Within BEEF-vdW, CaFeC in P4/nmm is found to have a DOS near E_F (about ±0.4 eV) of 0.711 states/eV per atom.
Within M06-SX, trigonal Zr3SnSTe7 in P3m1, No. 156 (biaxially strained by -1.2% in the (0001) plane) is found to have a DOS near E_F (about ±0.4 eV) of 0.151 states/eV per atom.
Within DFT-PBEsol, orthorhombic Al2Co2SiGe in Imma, No. 74 is found to have a DOS near E_F (about ±0.4 eV) of 0.474 states/eV per atom, a degree of spin polarisation around E_F of 9.49 %, a Hill-averaged shear modulus G_H of 74.73 GPa, a VRH-averaged elastic modulus E of 188.7 GPa, a frequency of the highest optical mode at Γ in the computed cell of 413.4 cm-1 and a largest on-site spin moment of 0.373 μB.
Within DFT (r2SCAN), triclinic Mo8W2NbTa in P-1, No. 2 (biaxially strained by -1.2% in the (100) plane) is found to have a DOS near E_F (about ±0.4 eV) of 0.475 states/eV per atom, a strain energy per atom of 6.401 meV per atom and a mean in-plane stress (negative in compression) of -5.462 GPa.
Within DFT (r2SCAN), monoclinic CdTe5 in P2/m, No. 10 (keeping the MnTe5 lattice) is found to have a DOS near E_F (about ±0.4 eV) of 0.410 states/eV per atom and a frequency of the highest optical mode at Γ in the computed cell of 139.5 cm-1.
Within hybrid DFT (HSE06), tetragonal RhNiSi4 in P4/mmm, No. 123 (remark: doubtful) is found to have a DOS near E_F (about ±0.4 eV) of 0.183 states/eV per atom.
Within DFT (r2SCAN), orthorhombic Ru4LuYGe2Si2 in Amm2, No. 38 is found to have a DOS near E_F (about ±0.4 eV) of 0.456 states/eV per atom, a frequency of the highest optical mode at Γ in the computed cell of 400.8 cm-1 and a ΔE_mix vs. I4mm YRu2GeSi and I4mm LuRu2GeSi of 1.001 meV per atom.
Within optB88-vdW, Ba2Bi3 in C2/m is found to have a DOS near E_F (about ±0.4 eV) of 0.461 states/eV per atom.
hexagonal Zn2Sc in P-62m, No. 189 was studied in hybrid DFT (HSE06), where its DOS near E_F (about ±0.4 eV) equals 0.378 states/eV per atom.
monoclinic Cd2InZnSr in C2, No. 5 was studied in r²SCAN+rVV10+SOC, where its DOS near E_F (about ±0.4 eV) equals 0.436 states/eV per atom.
tetragonal W2LaGe2C in P4/mmm, No. 123 was studied in hybrid DFT (HSE06), where its DOS near E_F (about ±0.4 eV) equals 0.301 states/eV per atom and its frequency of the highest optical mode at Γ in the computed cell equals 752.7 cm-1.
Within DFT (r2SCAN), tetragonal Pt2Co2Y4BC in I4/mmm, No. 139 is found to have a DOS near E_F (about ±0.4 eV) of 0.553 states/eV per atom and a frequency of the highest optical mode at Γ in the computed cell of 844.8 cm-1.
Within DFT-PBEsol, Mg3HfZr5N3 in Cm is found to have a DOS near E_F (about ±0.4 eV) of 0.609 states/eV per atom, a frequency of the highest optical mode at Γ in the computed cell of 532.1 cm-1 and a ΔE_mix vs. C2/m MgZr2N and C2/m MgHf2N of -0.147 meV per atom.
Within HISS, Sc4Zr3TiIn4 in C2/m is found to have a DOS near E_F (about ±0.4 eV) of 0.347 states/eV per atom, a degree of spin polarisation around E_F of 20.35 % and a largest on-site spin moment of 1.989 μB.
Within DFT (r2SCAN), cubic In2Pt in Fm-3m, No. 225 (remark: doubtful) is found to have a DOS near E_F (about ±0.4 eV) of 0.330 states/eV per atom.
Within HISS, BaSrMg4Ag6 in P6/mmm (+1.5% biaxial strain in the (10-10) plane) is found to have a DOS near E_F (about ±0.4 eV) of 0.390 states/eV per atom.
tetragonal Al6Rh4NbTa in I4/mmm, No. 139 was studied in hybrid DFT (HSE06), where its DOS near E_F (about ±0.4 eV) equals 0.275 states/eV per atom, its frequency of the highest optical mode at Γ in the computed cell equals 415.2 cm-1 and its ΔE_mix vs. P4/mmm NbRh2Al3 and P4/mmm TaRh2Al3 equals 2.333 meV per atom.
tetragonal Fe6WMoSi4 in I4/mmm, No. 139 was studied in hybrid DFT (HSE06), where its DOS near E_F (about ±0.4 eV) equals 0.279 states/eV per atom and its frequency of the highest optical mode at Γ in the computed cell equals 481.0 cm-1.
orthorhombic WS3 in Imma, No. 74 was studied in DFT-PBEsol, where its DOS near E_F (about ±0.4 eV) equals 0.521 states/eV per atom and its frequency of the highest optical mode at Γ in the computed cell equals 494.6 cm-1.
Within DFT (r2SCAN), tetragonal AlIr in P4/mmm, No. 123 is found to have a DOS near E_F (about ±0.4 eV) of 0.323 states/eV per atom.
Within DFT-PBEsol, orthorhombic Fe2CaSi2 in Fmmm, No. 69 is found to have a DOS near E_F (about ±0.4 eV) of 0.881 states/eV per atom, a degree of spin polarisation around E_F of -37.71 % and a largest on-site spin moment of 0.726 μB.
rhombohedral Ga7P2N4Sb in R3m, No. 160 was studied in DFT (r2SCAN), where its DOS near E_F (about ±0.4 eV) equals 0.110 states/eV per atom.
Within TM, cubic NiCaBaSbO6 in F-43m, No. 216 is found to have a DOS near E_F (about ±0.4 eV) of 0.167 states/eV per atom.
orthorhombic Pt3Ta in Fmmm, No. 69 was studied in DFT (LDA), where its DOS near E_F (about ±0.4 eV) equals 0.446 states/eV per atom.